DFT results

Calculations on a complex of a scandium-on-zirconium substitution and a lanthanum-on-zirconium substitution in m-ZrO2 (charge -1, spin 1/2, about C1 symmetry, nucleus: Zr with 7 O at 2.06 to 2.23 Å, 3.11 Å from the atom with the most spin) with PBEsol on HSE06 geometries (remark: this charge is never the stable one; the isotropic part lacks core polarization) yield an axial hyperfine parameter b of ⁹¹Zr (defined by A∥ = a + 2b) of 0.18 MHz.